Calculated properties

formula; space group; method; remark; mixing energy relative to Sr2NiCuP2 and Sr2PtCuP2 in the P-6m2 structure [meV atom⁻¹]
orthorhombic Cu2NiP4PtSr4; Imm2; SCAN; doubtful: it includes the strain energy of another functional's geometry; -4.775